formula	case	method	dipole moment (0.2 Å apart) [D]	dipole moment (0.25 Å apart) [D]	dipole moment (0.3 Å apart) [D]	dipole moment (0.35 Å apart) [D]	dipole moment (0.4 Å apart) [D]	dipole moment (0.45 Å apart) [D]
isolated Na⁰–In⁰ atom pair	lowest state found, positive when the dipole vector (− to +) points toward In	scalar-relativistic r2SCAN	-1.00	-1.80	-2.54	-3.04	-0.11	-0.75